* Fe2Ga [Cmmm], at 12 GPa: GGA-PBEsol magnetic moment 0.0 μB/atom
* Nb3Co3Ge2Si [P-62m]: LDA magnetic moment 0.1 μB/atom